Calculated properties

Task: estimate the PBE0-D3(BJ) result for the gas-phase reaction Cu(nacnac)(py) → Cu(nacnac) + pyridine (nacnac: N,N'-dimethyl-2,4-pentanediiminato, py: pyridine).
Answer: interatomic distance from copper to the nitrogen atom of the leaving ligand in the reactant 1.910 Å, summed Wiberg-Mayer bond order to the departing ligand 0.34, relaxed bond stiffness (inverse compliance) of the bond being cleaved 142 N/m, Bader charge of the leaving ligand in the reactant -0.02 e and electronic dissociation energy to unrelaxed fragments 128 kJ mol⁻¹